We ran HISS on ordered Mg$_{2.5}$Cd$_{0.5}$Zn$_{2}$Sn (I4/mmm) (remark: doubtful: the cell and its end members may not have kept one structure) and found that its energy relative to the composition-weighted average of Mg$_{3}$Zn$_{2}$Sn and Cd$_{3}$Zn$_{2}$Sn in their P4/mmm forms is -5.316 meV/atom. When Mg3Cd3Zn4Sn2 (I4/mmm) is calculated with BLYP (remark: doubtful: it includes the strain energy of another functional's geometry), the energy relative to the composition-weighted average of Mg$_{3}$Zn$_{2}$Sn and Cd$_{3}$Zn$_{2}$Sn in their P4/mmm forms is -9.942 meV/atom. We ran DFT (r2SCAN) on MgCd5Zn4Sn2 (I4/mmm) (remark: doubtful: the cell and its end members may not have kept one structure) and found that its energy relative to the composition-weighted average of Mg$_{3}$Zn$_{2}$Sn and Cd$_{3}$Zn$_{2}$Sn in their P4/mmm forms is -3.369 meV/atom.